According to LDA, HfO2 in the orthorhombic Pbcn structure with 3.12% Si and 3.12% Ti substitution on the cation sublattice (stress-free, one quasi-random Hf30SiTiO64 cell) (remark: not checked against measurements) has a shortest edge of the pseudocubic cell of 4.864 Å, a middle edge of the pseudocubic cell of 5.101 Å and a longest edge of the pseudocubic cell of 5.583 Å.

According to HSE06, Ga substituting for Si next to Zr substituting for Si in quartz (silicon dioxide) in P3_221 (net spin 2 μB at charge +1 and 1 μB at charge 0, in a metastable form at charge 0) (remark: it has rearranged away from the named sites; the same atoms are lower as another defect; one vibration describes it poorly; such values missed their lab check) has an effective phonon energy (charge +1, along the +1/0 configuration coordinate) of 30 meV, a Huang Rhys factor (charge 0, from the geometry of charge +1) of 76, an effective phonon energy (charge 0, along the +1/0 configuration coordinate) of 34 meV and an emission width at 0 K (electron capture at charge +1) of 0.50 eV.

At the transition-state theory with Eckart tunneling on r²SCAN-D4//ωB97X-D3(BJ) level, the protolytic elimination of CH3OH from Si(OCH3)4 + HBr to form SiBr(OCH3)3 in the gas phase (remark: the same calculation in ωB97M-V missed its lab check on rates) shows a log10 of the rate constant in cm³ molecule⁻¹ s⁻¹ (100 °C, high-pressure limit) of -23.9, a log10 of the rate constant in cm³ molecule⁻¹ s⁻¹ (200 °C, high-pressure limit) of -21.7, a log10 of the rate constant in cm³ molecule⁻¹ s⁻¹ (300 °C, high-pressure limit) of -20.3 and a log10 of the rate constant in cm³ molecule⁻¹ s⁻¹ (400 °C, high-pressure limit) of -19.2.

At the HISS level, substitutional B_Si near the interface of SiO2 with an Si(001) substrate (7.8 Å into the Si from interface 1) (remark: one site in one model; shallow levels aren't counted) shows a stable charge across the gap of Si of -1 e.

According to r²SCAN on HSE06 geometries, Sb substituting for La in A-type lanthana (charge +1, spin 1/2, about C3v symmetry, nucleus: O with 5 La at 2.44 to 2.82 Å, 3.21 Å from the atom with the most spin, mean of 3 alike) (remark: this charge is never the stable one) has a quadrupole coupling eQVzz/h of ¹⁷O of 0.77 MHz and a net spin on the atom (in its Voronoi cell) of 0.034 electrons.

At the HSE06 level, Hg on Ge's site in rutile GeO2 in P42/mnm (charge +1, spin 1/2, about D2h symmetry, nucleus: Ge with 6 O at 1.84 to 1.92 Å, 2.96 Å from the atom with the most spin, mean of 2 alike) shows a quadrupole coupling eQVzz/h of ⁷³Ge of -20.6 MHz, a field-gradient asymmetry η of 0.77, a net spin on the atom (in its Voronoi cell) of 0.000 electrons, a net s spin on the atom (in its PAW sphere) of -0.001 electrons, a net p spin on the atom (in its PAW sphere) of -0.001 electrons and a net d spin on the atom (in its PAW sphere) of 0.001 electrons.

According to scalar-relativistic LDA, an isolated pair of neutral Os and Ir atoms (lowest electronic state found, head-on collision, by centre-of-mass energy) (remark: not checked against measurements) has a distance of closest approach (at 300 eV) of 0.997 Å, a distance of closest approach (at 1000 eV) of 0.770 Å and a distance of closest approach (at 3000 eV) of 0.585 Å.

According to r²SCAN ΔSCF on r²SCAN+rVV10 geometries, a Cl atom (in Cl4H5HfN3Ta; bonded to Ta; Cl-Ta 2.42 Å; one of 3 alike) of the adsorbed product of the step Hf-N-H* + TaCl5 → Hf-N-TaCl4* + HCl (earlier: HfCl4 binds at N-H and loses Cl as HCl, then NH3 replaces the grafted group's Cl with NH2, releasing HCl (three times)) on β-Si3N4(0001) with 6.0 NH2 and 6.0 NH per nm² (coverage 0.67 per nm²) (remark: not checked against measurements; the product may have lower forms) has a core-level Cl 2p3/2 binding-energy shift (relative to Cl bonded to Ta in gaseous TaCl5, a mean over 5 such atoms) of -4.00 eV, an initial-state part of the Cl 2p3/2 shift (relative to Cl bonded to Ta in gaseous TaCl5, a mean over 5 such atoms) of -3.15 eV and a final-state (screening) part of the Cl 2p3/2 shift (relative to Cl bonded to Ta in gaseous TaCl5, a mean over 5 such atoms) of -0.85 eV.

At the PBE0-D3(BJ)//ωB97X-D3(BJ) level, gaseous CoCp(C4H6)⁻ (doublet, rearranged, anion of: (butadiene)(cyclopentadienyl)cobalt) (remark: a ground state's spin is unsure) shows an electronic energy of the quartet relative to the doublet of 0.15 eV.

According to HSE06, Cu substituting for Hf in hafnon (hafnium orthosilicate) (charge 0, spin 3/2, about Cs symmetry, nucleus: O with 1 Si at 1.64 Å, 1 Cu at 2.02 Å and 1 Hf at 2.27 Å, 2.02 Å from the atom with the most spin) (remark: a lower, rearranged state exists; the ground state is unsure) has an isotropic ¹⁷O hyperfine coupling a of -25.1 MHz, an axial ¹⁷O hyperfine coupling b (A∥ = a + 2b) of -5.30 MHz, a quadrupole coupling eQVzz/h of ¹⁷O of 5.20 MHz, a field-gradient asymmetry η of 0.56, a net spin on the atom (in its Voronoi cell) of 0.119 electrons and a net s spin on the atom (in its PAW sphere) of 0.010 electrons.

At the harmonic transition-state theory on optB88-vdW//rev-vdW-DF2 level, CH3C(O)CHC(CH2)O* → CH3CCHC(CH2)O* + O* on the Al-terminated Ni2Al3(10-11) surface (remark: the same calculation in rev-vdW-DF2 missed its lab check on barriers) shows a log10 of the forward rate constant in s⁻¹ (200 °C) of 9.1, a log10 of the forward rate constant in s⁻¹ (300 °C) of 9.9, a log10 of the forward rate constant in s⁻¹ (400 °C) of 10.5 and a log10 of the backward rate constant in s⁻¹ (300 °C, per site at unit coverages) of 2.1.

According to r²SCAN on HSE06 geometries, Y substituting for Al next to Y substituting for Al in α-aluminum oxide (charge +1, spin 1/2, about C1 symmetry, nucleus: O with 4 Al at 1.86 to 1.99 Å, 2.57 Å from the atom with the most spin) has a quadrupole coupling eQVzz/h of ¹⁷O of 1.53 MHz and a net spin on the atom (in its Voronoi cell) of 0.061 electrons.

At the DD-PBE0 on HSE06 geometries level, Ca substituting for Ga next to an O vacancy in monoclinic gallium(III) oxide (charge +2, spin 1/2, on the Ga site with 4 O at a mean 1.84 Å and the O site with 3 Ga at a mean 1.91 Å, about C1 symmetry, nucleus: Ca with 5 O at 2.10 to 2.71 Å, part of the defect, 2.34 Å from the atom with the most spin) shows a quadrupole coupling eQVzz/h of ⁴³Ca of 3.69 MHz and a net spin on the atom (in its Voronoi cell) of -0.004 electrons.

According to r²SCAN, an In atom (bonded to 5 O; 3.86 Å from the defect) at interstitial H (charge -1; as a hydroxyl; nearest metals Ga at 2.3 Å, Ga at 2.5 Å, Ga at 2.6 Å, Zn at 2.6 Å and In at 2.6 Å) in a-In–Ga–Zn–O with cation ratio In:Ga:Zn = 2:1:2 (remark: such values missed their lab check, which had only other elements; a learned potential made the glass; metals trap two of the electrons, and in HSE06 such forms are almost never as stable as charge +1; includes a lasting rearrangement of the glass; the sign means little, as η is near 1) has a quadrupole coupling C_Q of ¹¹⁵In of -163 MHz and a field-gradient asymmetry η of 0.91.

According to HSE06 on r²SCAN geometries, an In atom (bonded to 6 O; 3.35 Å from the defect) at an O vacancy holding two H (charge 0; as two H on metals; the missing O was bonded to 2 Ga and 2 Zn; nearest metals Zn at 1.9 Å, Ga at 2.0 Å, Ga at 2.1 Å, Zn at 2.4 Å and Zn at 3.4 Å) in a-In–Ga–Zn–O with cation ratio In:Ga:Zn = 1:3:2 (remark: such values missed their lab check, which had only other elements; a learned potential made the glass) has a quadrupole coupling C_Q of ¹¹⁵In of 235 MHz.

According to LAK with a full core hole on r²SCAN geometries, the O atom (of those within 4 Å) whose 1s level changes most at an O vacancy (charge 0) in a-In–Ga–Zn–O with cation ratio In:Ga:Zn = 2:1:1 (remark: such values missed their lab check; a learned potential made the glass; some sites may ionize in a larger cell; some sites include a lasting rearrangement of the glass) has a shift of the onset of the O K-edge absorption (relative to the same atom without the defect, highest of 33 sites) of 0.36 eV, a scatter (1σ) of the shift of the onset of the O K-edge absorption (over 33 sites) of 0.35 eV, a shift of the onset of the O K-edge absorption (relative to the same atom without the defect, mean over the 4 sites where it's bonded to 2 In and 1 Ga) of -0.29 eV, a shift of the onset of the O K-edge absorption (relative to the same atom without the defect, mean over the 6 sites where it's bonded to 2 In, 1 Ga and 1 Zn) of -0.11 eV and a shift of the onset of the O K-edge absorption (relative to the same atom without the defect, mean over the 3 sites where it's bonded to 3 In) of -0.54 eV.